Computed values

With r2SCAN, we obtain for tetragonal CrMoN3 (P4/nmm) a ΔH_f of -0.3 eV/atom.
With r2SCAN+rVV10, we obtain for tetragonal KNiBrCl2 (P4/mmm) a calculated lowest direct bandgap of 1.75 eV.